Calculated properties

Task: estimate the HSE06 + SOC result for electrons in LiScSiO4 [Pnma].
Answer: peak τ-scaled power factor σS²/τ at 300 K 8.3 ×10¹⁰ W/(m K² s), peak τ-scaled power factor σS²/τ at 600 K 22 ×10¹⁰ W/(m K² s) and peak τ-scaled power factor σS²/τ at 900 K 29 ×10¹⁰ W/(m K² s)

Task: estimate the r2SCAN + SOC result for holes in zinc-blende GaSb [F-43m] (remark: The undoped crystal's own electrons and holes change the coefficient by 10 μV/K or more up to 10¹⁸ per cm³ at 600 K and up to 10¹⁹ at 900 K, and the second set's often at heavier doping and lower temperature too. Those values, of which some even have their sign reversed, hang on the gap, and on giving electrons and holes the same relaxation time. r2SCAN usually makes a gap too narrow. HSE06 gives these bands a gap of 0.66 eV).
Answer: peak τ-scaled power factor σS²/τ at 300 K 4.2 ×10¹⁰ W/(m K² s), peak τ-scaled power factor σS²/τ at 600 K 16 ×10¹⁰ W/(m K² s) and peak τ-scaled power factor σS²/τ at 900 K 35 ×10¹⁰ W/(m K² s)

Task: estimate the r2SCAN + SOC result for hole transport in Ge$_{3}$Nd$_{2}$Zn$_{6}$ [P-62m] (remark: The undoped crystal's own electrons and holes change the coefficient by 10 μV/K or more up to 10²⁰ per cm³ at 300 K, up to 10²¹ at 600 K and up to 10²¹ at 900 K, and the second set's often at heavier doping and lower temperature too. Those values, of which some even have their sign reversed, hang on the overlap, and on giving electrons and holes the same relaxation time. r2SCAN can close a real gap).
Answer: peak τ-scaled power factor σS²/τ at 300 K 4.4 ×10¹⁰ W/(m K² s), peak τ-scaled power factor σS²/τ at 600 K 9.7 ×10¹⁰ W/(m K² s) and peak τ-scaled power factor σS²/τ at 900 K 12 ×10¹⁰ W/(m K² s)

Task: estimate the HSE06 + SOC result for electrons as charge carriers in Ca$_{2}$O$_{2}$S$_{2}$Sn [C2/m].
Answer: peak τ-scaled power factor σS²/τ at 300 K 13 ×10¹⁰ W/(m K² s), peak τ-scaled power factor σS²/τ at 600 K 26 ×10¹⁰ W/(m K² s) and peak τ-scaled power factor σS²/τ at 900 K 39 ×10¹⁰ W/(m K² s)